DFT results

At the HSE06 level, HfAlS (space group P4/nmm) (remark: doubtful: it includes the strain energy of another functional's geometry) shows a ΔH_f of -1.00 eV per atom.